Simulation summary

* RhSi in Pnma, P migration by the interstitial mechanism, at rest P takes a site of Si and pushes that atom out, at the highest saddle for diffusion along [010], P next to 6 Rh and 4 Si, host Si displaced off the lattice sites: DFT-r2SCAN shortest P-Rh distance 2.29 Å, shortest P-Si distance 2.33 Å, distance of P from the nearest ideal Si site (a vacated one) 1.18 Å, length of P's hop 1.38 Å